First-principles data

- amorphous indium zinc oxide with an atomic In:Zn ratio of 5:1, In atom (bonded to 6 O and 1 H; to 6 O without the defect; 2.06 Å from the defect) at an O vacancy holding one H (charge +1; as H on metal; the missing O was bonded to 3 In and 1 Zn; nearest metals In at 1.8 Å, In at 2.0 Å, Zn at 2.2 Å, In at 2.4 Å and In at 3.4 Å): r²SCAN (remark: such values missed their lab check, which had only other elements; a learned potential made the glass; includes a lasting rearrangement of the glass; the sign means little, as η is near 1) quadrupole coupling C_Q of ¹¹⁵In -225 MHz, field-gradient asymmetry η 0.96
- a-SiC:H with 42 at.% H (modeled as Si40C44H60), reaction Si-CH3 + H2S → Si-SH + CH4 of one molecule with one Si-CH3 bond, one Si–C bond (1.85 Å, chosen for a low saddle-point energy), Si under attack 4-fold coordinated by C, leaving C shared by 3 H and 1 Si at 105°, 111° and 116° to the bond: r2SCAN+rVV10 (remark: not checked against measurements; the glass is a bond-switching model) energy of the molecule beside the bond before it reacts (relative to the free gas and the empty glass) 0.08 eV
- gaseous BMe3(SMe2), name: (dimethyl sulfide)trimethylboron: PBE0-D3(BJ)//ωB97X-D3(BJ) (remark: not checked against measurements) vertical ionization energy 9.17 eV, adiabatic ionization energy 8.28 eV
- gaseous Rh(Me-amd)(C2H4)2, name: (N,N'-dimethylacetamidinato)bis(ethylene)rhodium: binary-encounter-Bethe (BEB) theory on G0W0 levels//ωB97X-D3(BJ) (remark: not checked against measurements) total electron-impact ionization cross section at 8 eV 0.231 Å², total electron-impact ionization cross section at 10 eV 1.69 Å², total electron-impact ionization cross section at 12 eV 3.71 Å², total electron-impact ionization cross section at 15 eV 7.64 Å², total electron-impact ionization cross section at 20 eV 15.3 Å², total electron-impact ionization cross section at 30 eV 26.1 Å²
- the aqueous cleavage of the Ge-N bond of GeF3-NH2 (a cluster model of the oxidised surface of a nitride of Ge) by HF with H3O⁺, 3 further explicit waters, etchant at 1 mol/L, its parts already together, associative path: ωB97M-V/SMD//B3LYP-D4 (remark: this method missed its lab check) electronic energy of the third intermediate relative to the separated reactants (adduct) -176.2 kJ/mol, electronic energy of the fourth transition state relative to the separated reactants (Ge-N breaks and H transfer) -74.9 kJ/mol, electronic energy of the product complex relative to the separated reactants -195.7 kJ/mol
- gas-phase ion-pair formation e⁻ + Ti(OMe)4(SMe2) → Ti(OMe)3(SMe2)⁺ + OCH3⁻ + e⁻: r2SCAN-D4//ωB97X-D3(BJ) (remark: not checked against measurements) thermochemical threshold energy at 0 K 7.31 eV
- CoSi2 (space group Fm-3m), free-standing [110] NW (diameter 1.94 nm), longitudinal transport at 300 K, one 89-atom Co30Si59 unit per period: PBEsol on rescaled r2SCAN geometries (remark: not checked against measurements) ballistic conductance (Fermi level shifted by -0.2 eV) 26.8 G₀, ballistic conductance (Fermi level shifted by -0.1 eV) 24.4 G₀, ballistic conductance (Fermi level shifted by +0.1 eV) 23.2 G₀, ballistic conductance (Fermi level shifted by +0.2 eV) 23.7 G₀
- OH-terminated α-cristobalite SiO2(101) with 4.9 single Si-OH groups per nm², band of the C-O stretch of O bonded to C and Hf (mixed with the Hf-O stretch of O bonded to C and Hf; one mode per cell) at the reacting site after the step O-HfCl3* + tBuOH → O-HfCl2(OtBu)* + HCl (earlier: HfCl4 binds at O-H and loses Cl as HCl), simulation cell of 1.6 nm²: GGA-PBEsol (remark: such values missed their lab check in r2SCAN+rVV10; the product may have lower forms) harmonic wavenumber 933 cm-1
- bilayer of H-MoSTe (S-Mo-Te from the bottom) on H-MoSTe (Te-Mo-S from the bottom) midway between AbA BcB and AbA CaC stacking, stacking listed bottom to top, anions in uppercase: HSE06-D3(BJ) on r2SCAN+rVV10 geometries (remark: not checked against measurements; sensitive to the layer spacing, which this method didn't relax) energy relative to AbA BcB stacking 29.03 meV per unit cell
- short-circuited metal-insulator-metal stack (metal: Pt(111), insulator: wurtzite AlN(0001)), 8 cation planes thick, fcc Pt strained to fit the film, abrupt single-domain model, with 1/3 H added for each outermost cation at its top interface, polarized away from the top interface, planes counted from the interface that the polarization points away from: r2SCAN+rVV10 (remark: not checked against measurements; an electrode reconstructed) out-of-plane polar cation-anion offset in cation plane 1 0.52 Å, out-of-plane polar cation-anion offset in cation plane 2 0.59 Å, out-of-plane polar cation-anion offset in cation plane 3 0.59 Å, out-of-plane polar cation-anion offset in cation plane 4 0.59 Å, out-of-plane polar cation-anion offset in cation plane 5 0.59 Å, out-of-plane polar cation-anion offset in cation plane 6 0.59 Å
- amorphous indium gallium oxide with an atomic In:Ga ratio of 1:1, In atom (bonded to 5 O; 3.35 Å from the defect) at an O vacancy with one H 3.7 Å away (charge -1; as H on metal; the missing O was bonded to 1 In and 2 Ga; the metals nearest to the vacant site are In at 1.5 Å, In at 2.0 Å, In at 2.4 Å, In at 3.3 Å and Ga at 3.3 Å): r²SCAN (remark: not checked against measurements; a learned potential made the glass; it may ionize in a larger cell; metals trap two of the electrons, and in HSE06 such forms are almost never as stable as charge +1; without the cell's charged background, about 0.2 eV higher per unit of positive charge; with the core hole its sign may differ) initial-state In 1s binding-energy shift (relative to its element's mean in the defect-free film) 0.27 eV, initial-state In 1s binding-energy shift (relative to the same atom without the defect) 0.11 eV
- SiGe (space group F-43m) doped with 3.7×10²⁰ cm⁻³ Mn occupying 1.56% of the Si sublattice, chemically ordered alloy, periodic neutral impurities, r2SCAN lattice of the undoped host, spin-orbit coupling neglected: r²SCAN (remark: not checked against measurements; its carriers are neither clearly free nor bound) magnetic moment per dopant 3.02 μB, magnetic moment on Mn 3.71 μB, magnetic moment on Mn's neighbors -0.41 μB